[optB88-vdW//rev-vdW-DF2] bond scission of adsorbed HCO that gives CO* and H* on ruthenium (0001) (remark: the same calculation in rev-vdW-DF2 missed its lab check; no saddle, as the path falls straight to the products): barrier along the proposed path, relative to the adsorbed reactant = 0.09 eV
[optB88-vdW//rev-vdW-DF2] bond scission of adsorbed MoF5 that gives MoF4* and F* on molybdenum (111) (remark: the same calculation in rev-vdW-DF2 missed its lab check; it probably has a faster way to split; no saddle, as the path falls straight to the products; a reactant or product has no intact minimum; further bonds break past the saddle): barrier along the proposed path, relative to the adsorbed reactant = 0.12 eV, barrier along the proposed path, relative to the gas-phase reactant = -4.88 eV
[RPBE//rev-vdW-DF2] reaction Al(CH3CH(CH2)CH3)2(CH2CHCH2)* → Al(CH3CH(CH2)CH3)2* + CH2CHCH2* on Al/Co-terminated CoAl(110) (remark: a bond is so stretched that an adsorbate may be little more than its pieces; the program warned about an electronic state; no saddle, as the path falls straight to the products; the top lies below the separated reactants or products): barrier along the proposed path, relative to the adsorbed reactant = -0.03 eV
[RPBE//rev-vdW-DF2] surface reaction AlH(N(CH3)3)(ads) → AlH(ads) + N(CH3)3(ads) on RuAl(100) with Al termination (remark: no saddle was found on the path): barrier along the proposed path, relative to the adsorbed reactant = 0.19 eV